Co3CuRu (space group R3m) / PET-OMat-S (machine-learned potential) / formation enthalpy: 0.15 eV per atom
I2Pb3S2 (001) surface (space group C2/m), 16.2 Å slab / DFT-r2SCAN / surface energy: 0.06 J m⁻²
AuBiSe3Sr (space group P21/m) / DFT-PBEsol / incompressibility: 47 GPa
HfZr3Se6Te2 (space group P3m1), P substituting for Se (site 2 of 6), 1 in 18 / optB88-vdW / mean density of states in a window of roughly ±0.4 eV centred on EF: 0.196 states/eV per atom
Pd5V (space group Cmmm) / r²SCAN+rVV10 / mean density of states in a window of roughly ±0.2 eV centred on EF: 0.978 states/eV per atom / spin polarisation of the electronic states near the Fermi level: 48.81 % / max. atomic spin moment ms: 1.625 μ_B
Hf3S8Zr (space group R-3m), 2D sheet, 2-layer / rev-vdW-DF2 / EA: 5.51 eV
CCrNZr (11-20) surface (space group R3m), 9.4 Å slab / DFT-PBEsol (remark: not the ground state; doubtful) / mean distance to the closest neighbouring atom: 1.986 Å / slab thickness between the outermost nuclei: 7.749 Å / minimum nearest-neighbour distance: 1.831 Å
Ag3NO3Se (space group R3c), Sb(Ag) defect, 1 out of 12 / DFT-PBEsol / energy of substitution: 0.46 eV
AlAsInP (100) surface (space group Pmm2), 10.2 Å slab / DFT-r2SCAN / VBM depth below vacuum: 5.46 eV
NbTe4W, 2D sheet / DFT (LDA) / mean density of states in a window of roughly ±0.4 eV centred on EF: 0.664 states/eV per atom
BaRhSbO6 (space group P312), Os substituting for Rh, 1 in 6 / DFT-PBEsol / calculated energy of the lowest unoccupied state relative to the highest occupied state: 0.000 eV
RbAgC2 (space group P4/mmm), (110) surface, 18.9 Å film / DFT-HSE06 / surface energy: 0.13 J m⁻²
Ir2Ti3W, (110) slab, approximately 9 Å thick, {110} in cubic notation, with cobalt replacing the outermost iridium / DFT-HSE06 / vacuum work function: 4.41 eV
GeS2Se2Sn (space group P1) / rev-vdW-DF2 / average electron effective mass: 0.32 m0
HfCoNiSi3 (space group R3m), Pt substituting for Ni, 1 in 4 / SevenNet-l3i5 (machine-learned potential) / energy of substitution: -0.90 eV
PtRhScSn (space group I-4m2) / DFT-PBEsol / mean density of states in a window of roughly ±0.4 eV centred on EF: 0.469 states/eV per atom
In3Sr2 (space group C2/m), Hg(In) defect (site 1 of 3), 1 out of 18 / DFT-HSE06 (remark: doubtful: it includes the strain energy of another functional's geometry) / energy of substitution: 0.14 eV
SiTe (space group C2), 2D sheet, 1L / rVV10 / cleaving energy: 0.34 J m⁻²
HRhS2 (space group Pmn21), 2D sheet, 3-layer / DFT (LDA) (remark: doubtful) / average electron effective mass: 0.19 m0
Nb5Si3 (space group P63/mcm), Cd(Nb) defect (8-fold site), 1 out of 20 / PET-OMat-S (machine-learned potential) / energy of substitution: 2.46 eV
Sc2RhGa3 (space group P63/mmc), (10-10) surface, 9.1 Å film / HSE12s / calculated band gap: 0.00 eV
La7Bi2SbN2 (space group I4/mmm), neutral La vacancy (site 1 of 3), 24-atom cell / DFT-PBEsol / mean density of states in a window of roughly ±0.4 eV centred on EF: 0.758 states/eV per atom
Co7Ge6Hf4 (space group Im-3m) / HSE12s / mean density of states in a window of roughly ±0.4 eV centred on EF: 0.508 states/eV per atom
CuIrS2 (space group P21/m) / DFT-PBEsol / minimum nearest-neighbour distance: 2.146 Å